Calculated properties

the gas-phase dissociative ionization e⁻ + BCl2(hfac) → BCl2⁺ + hfac + 2 e⁻ (hfac: hexafluoroacetylacetonato) was studied in r2SCAN-D4//ωB97X-D3(BJ) (remark: not checked against measurements), where its thermochemical onset at 0 K equals 12.74 eV. Within CCSD(T)//ωB97X-D3(BJ), the gas-phase dissociative electron attachment e⁻ + Te(tBu)Cl → Te(tBu) + Cl⁻ (remark: not checked against measurements) is found to have a thermochemical onset at 0 K of -0.83 eV. Within ωB97M-V//ωB97X-D3(BJ), the gas-phase dissociative electron attachment e⁻ + YPhCl2 → YPhCl⁻ (rearranged) + Cl (remark: not checked against measurements) is found to have a thermochemical onset at 0 K of 4.22 eV. Within B2GP-PLYP-D3(BJ)//ωB97X-D3(BJ), the gas-phase dissociative electron attachment e⁻ + BMe2(Me-amd) → BMe(Me-amd)⁻ + CH3 (Me-amd: N,N'-dimethylacetamidinato) (remark: not checked against measurements) is found to have a thermochemical onset at 0 K of 3.28 eV. Within ωB97M-V//ωB97X-D3(BJ), the gas-phase ion-pair formation e⁻ + Nb(tBu)Cl4 → Nb(tBu)Cl3⁺ + Cl⁻ + e⁻ (remark: not checked against measurements) is found to have a thermochemical onset at 0 K of 6.38 eV. the gas-phase dissociative ionization e⁻ + Pt(CO)3(CNMe) → Pt(CO)3⁺ + CNMe + 2 e⁻ (CNMe: methyl isocyanide) was studied in B2GP-PLYP-D3(BJ)//ωB97X-D3(BJ) (remark: not checked against measurements), where its thermochemical onset at 0 K equals 9.66 eV. Within r2SCAN-D4//ωB97X-D3(BJ), the gas-phase dissociative ionization e⁻ + MoO2(NH2)(iPr-amd) → MoO2(iPr-amd)⁺ + NH2 + 2 e⁻ (iPr-amd: N,N'-diisopropylacetamidinato) (remark: not checked against measurements) is found to have a thermochemical onset at 0 K of 9.70 eV. the gas-phase dissociative ionization e⁻ + As(NH2)(OtBu)2 → As(NH2)(OtBu)⁺ + OtBu + 2 e⁻ was studied in r2SCAN-D4//ωB97X-D3(BJ) (remark: not checked against measurements), where its thermochemical onset at 0 K equals 9.37 eV. Within r2SCAN-D4//ωB97X-D3(BJ), the gas-phase ion-pair formation e⁻ + CoCp(C2Me2)(CO) → CoCp(CO)⁻ + MeC≡CMe⁺ + e⁻ (C2Me2: 2-butyne) (remark: not checked against measurements; the double hybrid and the other functionals disagree) is found to have a thermochemical onset at 0 K of 9.23 eV. Within B2GP-PLYP-D3(BJ)//ωB97X-D3(BJ), the gas-phase dissociative electron attachment e⁻ + MgH(NEt2) → Mg(NEt2)⁻ + H (remark: not checked against measurements) is found to have a thermochemical onset at 0 K of 1.95 eV. the gas-phase dissociative ionization e⁻ + NbCl4(NEtMe) → NbCl4⁺ + NEtMe + 2 e⁻ was studied in PBE0-D3(BJ)//ωB97X-D3(BJ) (remark: not checked against measurements), where its thermochemical onset at 0 K equals 10.19 eV. Within B2GP-PLYP-D3(BJ)//ωB97X-D3(BJ), the gas-phase dissociative ionization e⁻ + Cu(acac)(C2Me2) → Cu(acac) + MeC≡CMe⁺ + 2 e⁻ (C2Me2: 2-butyne, acac: acetylacetonato) (remark: not checked against measurements) is found to have a thermochemical onset at 0 K of 11.11 eV. Within B2GP-PLYP-D3(BJ)//ωB97X-D3(BJ), the gas-phase dissociative electron attachment e⁻ + V(O)Et3 → V(O)Et2 + C2H5⁻ (remark: not checked against measurements) is found to have a thermochemical onset at 0 K of 2.72 eV. Within B2GP-PLYP-D3(BJ)//ωB97X-D3(BJ), the gas-phase dissociative electron attachment e⁻ + Y(NH2)(NEtMe)2 → Y(NH2)(NEtMe) + NEtMe⁻ (remark: not checked against measurements) is found to have a thermochemical onset at 0 K of 3.03 eV. the gas-phase dissociative ionization e⁻ + Mo(EtCp)H2 → MoH2⁺ (rearranged) + EtCp + 2 e⁻ was studied in CCSD(T)//ωB97X-D3(BJ) (remark: not checked against measurements), where its thermochemical onset at 0 K equals 10.63 eV. Within r2SCAN-D4//ωB97X-D3(BJ), the gas-phase dissociative ionization e⁻ + PMe2(SiMe3) → PMe2⁺ + SiMe3 + 2 e⁻ (remark: not checked against measurements) is found to have a thermochemical onset at 0 K of 10.86 eV. Within CCSD(T)//ωB97X-D3(BJ), the gas-phase DI channel e⁻ + TaClBr4 → 2e⁻ + TaBr4⁺ + Cl (remark: not checked against measurements) is found to have a thermochemical onset at 0 K of 10.36 eV. the gas-phase dissociative electron attachment e⁻ + TeH(NHtBu) → Te(NHtBu) + H⁻ was studied in ωB97M-V//ωB97X-D3(BJ) (remark: not checked against measurements), where its thermochemical onset at 0 K equals 1.77 eV. the gas-phase dissociative electron attachment e⁻ + Te(OH)(OtBu) → Te(OtBu)⁻ + OH was studied in PBE0-D3(BJ)//ωB97X-D3(BJ) (remark: not checked against measurements), where its thermochemical onset at 0 K equals 0.99 eV. Within B2GP-PLYP-D3(BJ)//ωB97X-D3(BJ), the gas-phase dissociative electron attachment e⁻ + V(SiMe3)Cl3 → V(SiMe3)Cl2⁻ + Cl (remark: not checked against measurements; spin-contaminated) is found to have a thermochemical onset at 0 K of 1.17 eV. the gas-phase dissociative ionization e⁻ + Te(tBu)Cl → TeCl + tBu⁺ + 2 e⁻ was studied in ωB97M-V//ωB97X-D3(BJ) (remark: not checked against measurements), where its thermochemical onset at 0 K equals 8.66 eV. the gas-phase dissociative electron attachment e⁻ + Cr(CO)4(SMe2) → Cr(CO)3(SMe2)⁻ + CO was studied in PBE0-D3(BJ)//ωB97X-D3(BJ) (remark: not checked against measurements; the double hybrid and the other functionals disagree), where its thermochemical onset at 0 K equals 0.74 eV. the gas-phase dissociative ionization e⁻ + La(iPr-fmd)3 → La(iPr-fmd)2⁺ + iPr-fmd + 2 e⁻ (iPr-fmd: N,N'-diisopropylformamidinato) was studied in B2GP-PLYP-D3(BJ)//ωB97X-D3(BJ) (remark: not checked against measurements), where its thermochemical onset at 0 K equals 9.21 eV. the gas-phase dissociative electron attachment e⁻ + LaCl2(NiPr2) → LaCl(NiPr2) + Cl⁻ was studied in ωB97M-V//ωB97X-D3(BJ) (remark: not checked against measurements), where its thermochemical onset at 0 K equals 1.88 eV.